Computed values

| Formula | Case | Method | Remark | Effective co-ordination number of cation layer 1, counting inwards from each face and averaging the two | Effective co-ordination number of cation layer 2, counting inwards from each face and averaging the two | Effective co-ordination number of cation layer 3, counting inwards from each face and averaging the two |
|---|---|---|---|---|---|---|
| m-HfO2 (100) slab in vacuum (P21/c, 6 cation layers) | after adsorption of 2 NH3 per 27 Å² on each of the two surfaces | r2SCAN+rVV10 | not checked against measurements | 6.6 | 6.8 | 6.8 |